Simulation summary

- In2Mg5(1 1 0) (Ibam, No. 72), outermost layer Mg, subsurface In: r2SCAN mean in-plane tensile surface stress 1.1 N/m
- Nb5Si3B(10-11) (P63/mcm, No. 193), outermost layer a half-occupied layer of Nb2B, subsurface NbSi: r2SCAN mean in-plane tensile surface stress 1.9 N/m
- Ga9Pt2Y3(1 0 0) (Immm, No. 71), outermost layer Ga9Pt2Y3, subsurface Ga9Pt2Y3: r2SCAN mean in-plane tensile surface stress 2.9 N/m
- In3Rh2Ba2(0 0 1) (C2/m, No. 12), outermost layer a half-occupied layer of In, subsurface Rh: r2SCAN mean in-plane tensile surface stress 0.4 N/m
- La6SnBi (P4/mmm), (101) surface, ending in half a plane of LaBi over 2 La: r2SCAN mean in-plane tensile surface stress 1.3 N/m
- In3SbTe2 (Immm), (001) surface, ending in Te over In: r²SCAN+rVV10 mean in-plane tensile surface stress 0.7 N/m
- Ga8Ag3Y3(1 2 3) (Immm, No. 71), outermost layer Ga, subsurface Ga and YAgGa: r2SCAN mean in-plane tensile surface stress 1.8 N/m
- Na3GeTe3 (P21/c), (010) surface, ending in Na over Te: r²SCAN+rVV10 mean in-plane tensile surface stress 0.1 N/m
- Y3Ag4Sn4 (Immm), (121) surface, ending in Ag over Sn: r2SCAN mean in-plane tensile surface stress 1.2 N/m
- NiVGe(2 1 0) (Pnma, No. 62), outermost layer Ge, subsurface V: r2SCAN mean in-plane tensile surface stress 2.0 N/m
- V2NiS4(4 0 -1) (C2/m, No. 12), outermost layer a half-occupied layer of NiS2, subsurface V: r2SCAN mean in-plane tensile surface stress 0.8 N/m
- UGd2S5(1 0 0) (Pnma, No. 62), outermost layer a half-occupied layer of S, subsurface U: r2SCAN mean in-plane tensile surface stress 0.2 N/m
- ordered Ag2Te0.5S2.5(1 0 1) (I4/m, No. 87), outermost layer a half-occupied layer of S, subsurface Ag, S and Ag: r2SCAN mean in-plane tensile surface stress 0.2 N/m
- Ag2Zr(0 0 1) (I4/mmm, No. 139), outermost layer Ag, subsurface Zr: r2SCAN mean in-plane tensile surface stress 3.4 N/m
- BaGe(0 0 1) (Cmcm, No. 63), outermost layer a half-occupied layer of BaGe, subsurface BaGe: r2SCAN mean in-plane tensile surface stress 0.6 N/m
- AlAuDy(1 0 1) (Pnma, No. 62), outermost layer Dy2Au, subsurface Al: r2SCAN mean in-plane tensile surface stress 0.2 N/m